## ThNI (P4/nmm, #129)
rVV10 results
wavenumber of the lowest-lying optical phonon at the Brillouin zone centre (negative if imaginary): 58.53 cm-1

## Pb<sub>2</sub>CdS<sub>2</sub>Se (P3m1, #156)
PET-MAD-S 1.6 (machine-learned potential) results
remark: without LO-TO splitting
highest optical phonon frequency at Γ: 236 cm-1